First-principles data

SOGGA predicts that Ga5N2As3 [R3m] has a frequency of the lowest Γ-point optical mode (negative values denote imaginary frequencies) of 42.84 cm⁻¹.

PET-MAD-S 1.6 (machine-learned potential) gives CaPd2Au4 [I4/mmm] a frequency of the lowest Γ-point optical mode (negative values denote imaginary frequencies) of 42.58 cm⁻¹.